Crystal & Space group & Method & Result \\
\hline
N5PuTh2 & C2/c & r²SCAN & size of the spin moment per plutonium atom with spin-orbit interaction included 1.05 Bohr magnetons \\
AgCrTeF2 & P4/mmm & r²SCAN & size of the spin moment per chromium atom with spin-orbit interaction included 2.78 Bohr magnetons \\
B4UW & Pbam & r²SCAN & size of the spin moment per uranium atom with spin-orbit interaction included 1.30 Bohr magnetons \\
CsLi2PuBr6 & R3 & r2SCAN+rVV10 & size of the spin moment per plutonium atom with spin-orbit interaction included 4.64 Bohr magnetons; net spin moment μS from a spin-orbit calculation 4.86 μB per formula unit \\
Na2ScPuO6 & R-3 & r²SCAN & size of the spin moment per plutonium atom with spin-orbit interaction included 1.06 Bohr magnetons \\
KIrTeO6 & Imma & r²SCAN & size of the spin moment per iridium atom with spin-orbit interaction included 0.60 Bohr magnetons \\
Au2ScY2 & P4/mbm & r²SCAN & size of the spin moment per scandium atom with spin-orbit interaction included 0.28 Bohr magnetons; net spin moment μS from a spin-orbit calculation 0.87 μB per formula unit \\
Li3Mn4PaO12 & Im-3 & r2SCAN+U & size of the spin moment per manganese atom with spin-orbit interaction included 2.60 Bohr magnetons; net spin moment μS from a spin-orbit calculation 11.99 μB per formula unit \\
I2Rb5Te2 & Cmce & r2SCAN+rVV10 & size of the spin moment per tellurium atom with spin-orbit interaction included 0.33 Bohr magnetons; net spin moment μS from a spin-orbit calculation 0.97 μB per formula unit \\
Li2BiIrO6 & R3 & r²SCAN & size of the spin moment per iridium atom with spin-orbit interaction included 0.76 Bohr magnetons; size of the spin moment per oxygen atom with spin-orbit interaction included 0.11 Bohr magnetons; net spin moment μS from a spin-orbit calculation 1.81 μB per formula unit \\
Cl4I2NpRb2 & C2/m & r2SCAN+rVV10 & size of the spin moment per neptunium atom with spin-orbit interaction included 2.75 Bohr magnetons \\
Fr2I6Mo & Fm-3m & r2SCAN+U+rVV10 & size of the spin moment per molybdenum atom with spin-orbit interaction included 2.50 Bohr magnetons \\
CoFe2Hf3 & P4/mmm & r²SCAN & size of the spin moment per iron atom with spin-orbit interaction included 1.17 Bohr magnetons; size of the spin moment per cobalt atom with spin-orbit interaction included 1.31 Bohr magnetons \\
AmBa2MoO6 & C2/m & r2SCAN+U & size of the spin moment per americium atom with spin-orbit interaction included 4.86 Bohr magnetons; size of the spin moment per molybdenum atom with spin-orbit interaction included 0.73 Bohr magnetons \\
Mn2Pd5Pt5 & C2/m & r²SCAN & size of the spin moment per manganese atom with spin-orbit interaction included 4.08 Bohr magnetons \\
MgNi4Yb & F-43m & r²SCAN & size of the spin moment per ytterbium atom with spin-orbit interaction included 0.27 Bohr magnetons; size of the spin moment per nickel atom with spin-orbit interaction included 0.36 Bohr magnetons; net spin moment μS from a spin-orbit calculation 1.50 μB per formula unit \\